Computed values

Q: What does DFT-r2SCAN give for an O atom (bonded to 2 In, 1 Ga and 1 Zn; 3.63 Å from the defect) at interstitial H (charge -1; as H on metal; nearest metals In at 1.8 Å, In at 2.8 Å, Ga at 3.0 Å, Zn at 3.2 Å and In at 3.3 Å) in low-density non-crystalline InGaZnO4 (mass density 5.24 g/cm³) (remark: such values missed their lab check; a learned potential made the glass; usually not the lowest form at this charge; includes a lasting rearrangement of the glass)?
A: The NQCC C_Q for ¹⁷O is -1.73 MHz and the EFG asymmetry parameter η is 0.73.